Calculated properties

Crystal, Space group, Case, Method, Remark, Result
Mg2IrBi, P4/mmm, 193Ir Mössbauer spectrum, DFT (r2SCAN), -, quadrupole splitting (Ir) 3.13 mm/s; field gradient Vzz (Ir) 20.3 ×10²¹ V/m²; field gradient's asymmetry (Ir) 0.00
FePt2Al4, R-3m, -, r²SCAN + SOC, -, "orbital moments (spins along a, Fe) 0.080 μB; orbital moments (spins along a, Pt) 0.005 μB; orbital moments (spins along [0.50 1 0.23], Fe) 0.073 μB; orbital moments (spins along [0.50 1 0.23], Pt) 0.004 μB"
K2Li2USe4, C2/m, -, r²SCAN+rVV10, -, net moment 0.00 μB/atom
La3CoGa2, C2/c, -, DFT (r2SCAN), -, states at the Fermi level per eV per atom of its element (La 5d) 0.77; states at the Fermi level per eV per atom of its element (La 4f) 0.089; states at the Fermi level per eV per atom of its element (Co 3d) 0.79; states at the Fermi level per eV per atom of its element (Ga 4s) 0.024; states at the Fermi level per eV per atom of its element (Ga 4p) 0.44
MnCO3, Pnma, -, r²SCAN + SOC, -, magnetic anisotropy constant 0.038 MJ/m³; magnetic anisotropy energy 0.013 meV per magnetic atom
VFeRuAl, F-43m, positive charge carriers (holes), HSE06 + SOC, -, Seebeck coefficient at 300 K (doping 1e+18 per cm³) 482 μV/K; Seebeck coefficient at 300 K (doping 1e+19 per cm³) 293 μV/K; Seebeck coefficient at 300 K (doping 1e+20 per cm³) 151 μV/K; Seebeck coefficient at 300 K (doping 1e+21 per cm³) 53 μV/K
amorphous Si88H12 at 2.167 g/cm³, -, -, DFT (r2SCAN), a learned potential made the glass; this method missed its lab check, static dielectric constant 16.158
LiScSiO4, Pnma, for T = 300 K, DFT (r2SCAN), -, four phonon percent of heat carrying phonons scattering 8
NaHgCdF6, Pc, -, DFT (r2SCAN), -, field gradient Vzz (Hg) 9.88 ×10²¹ V/m²; field gradient's asymmetry (Hg) 0.94
NbPtAu, Cmcm, -, DFT (r2SCAN), -, field gradient Vzz (Au) -3.54 ×10²¹ V/m²; field gradient's asymmetry (Au) 0.90; quadrupole coupling size (Au) 46.8 MHz; highest NQR line (Au) 26.4 MHz
K2PtAs2, Cmcm, -, r²SCAN + SOC, "The undoped crystal's own electrons and holes change the coefficient by 10 μV/K or more up to 10¹⁸ per cm³ at 300 K, up to 10²⁰ at 600 K and up to 10²⁰ at 900 K, and the second set's often at heavier doping and lower temperature too. Those values, of which some even have their sign reversed, hang on the gap, and on giving electrons and holes the same relaxation time. r2SCAN usually makes a gap too narrow", "undoped Seebeck coefficient (c, 300 K) 647 μV/K; undoped Seebeck coefficient (c, 600 K) 386 μV/K"
Tl3Y3USe8, R-3m, -, r²SCAN+rVV10, -, other spins edge below the valence band top 0.03 eV; other spins edge above the conduction band bottom 0.79 eV
Cd2TeSe, P-4m2, -, r²SCAN+rVV10 and r²SCAN, -, hole polaron mass 0.60 m_e
IrGe4, P3_121, -, DFT (r2SCAN), -, field gradient Vzz (Ir) 4.61 ×10²¹ V/m²; field gradient's asymmetry (Ir) 0.34; quadrupole coupling size (Ir) 91.0 MHz; highest NQR line (Ir) 46.4 MHz
Y2Ni2O7, Fd-3m, -, GW (G0W0@r²SCAN), -, calculated least direct gap 1.48 eV; calculated band gap with spin-orbit coupling 1.34 eV; calculated least direct gap with spin-orbit coupling 1.46 eV
Ti2Fe2CoPtAl2, P-4m2, -, r²SCAN + SOC, -, magnetic anisotropy constant 0.0030 MJ/m³; magnetic anisotropy energy 0.0006 meV per magnetic atom
Cu6AuAl, P-6m2, 197Au Mössbauer spectrum, DFT (r2SCAN), -, quadrupole splitting (Au) 0.20 mm/s; field gradient Vzz (Au) 1.90 ×10²¹ V/m²; field gradient's asymmetry (Au) 0.00
CaLaIrCu, Amm2, 193Ir Mössbauer spectrum, DFT (r2SCAN), -, isomer shift against Ir metal (Ir) 2.31 mm/s; quadrupole splitting (Ir) -3.01 mm/s; field gradient Vzz (Ir) -17.2 ×10²¹ V/m²; field gradient's asymmetry (Ir) 0.92
"I-42d CdSnAs2(100) on F-43m InAs(100), fit 3", -, -, hybrid DFT (HSE06), not checked against measurements, valence offset (film less substrate) 0.05 eV; conduction offset (film less substrate) -0.04 eV
Bi2Pt2O7, Fd-3m, Mn-for-Pt substitution (Mn_Pt), r²SCAN with HSE06 band edges, further charges may be stable, transition level above valence band (0/-1) 1.19 eV; transition level below conduction band (0/-1) 0.90 eV; transition level above valence band (-1/-2) 1.44 eV; transition level below conduction band (-1/-2) 0.65 eV
IrCu4Zn5, P4/mmm, 193Ir Mössbauer spectrum, DFT (r2SCAN), -, quadrupole splitting (Ir) 1.35 mm/s; field gradient Vzz (Ir) 8.75 ×10²¹ V/m²; field gradient's asymmetry (Ir) 0.00
Ti2RuPt5, Pbam, -, DFT (r2SCAN), -, field gradient's asymmetry (Ru) 0.12
R-3m GeSb2Te4(0001) on P63/mmc Na3P(0001), -, -, r²SCAN+rVV10 with HSE06 band edges, this method missed its lab check, valence offset (film less substrate) -0.02 eV; conduction offset (film less substrate) -1.06 eV
Cu2AuAlSe4, I-42m, 197Au Mössbauer spectrum, DFT (r2SCAN), -, quadrupole splitting (Au) 0.39 mm/s; field gradient Vzz (Au) 3.66 ×10²¹ V/m²; field gradient's asymmetry (Au) 0.00